DFT results

formula & symmetry & case & functional & remark & result \\
\hline
In₂Ga₃AlSb₆ & P3m1, trigonal & biaxially strained by +0.5% in the (0001) plane & PET-MAD-S 1.6 (machine-learned potential) & - & volume 31.2 Å³/atom \\
cubic Rb₂S & - & 2 GPa & GW (G₀W₀@PBE) & - & computed band gap 3.86 eV \\
InAlSb2 & P3m1 & - & GGA-PBEsol & without LO-TO splitting & highest zone-center phonon frequency 305 cm-1 \\
CuMnSb & I-4m2 & +1% uniaxial strain along [110] & GGA-PBE & - & mean transverse strain -0.392 % \\
CuMnHf₂F₁₁ & C2/m, monoclinic & - & r²SCAN & - & net magnetic moment 0.33 μB/atom \\
YInAl₂N₄ & R3m, rhombohedral & - & PET-OMAD-S+D3(BJ) (machine-learned potential) & - & bulk modulus 200 GPa \\
RuAl & P-6m2 & on the lattice of RuIr & GGA-PBEsol & doubtful & mean Fermi velocity 4.972 10⁵ m/s \\
CoPtNi₂ & R3m, rhombohedral & - & GGA-PBE & - & formation energy 0.02 eV/atom \\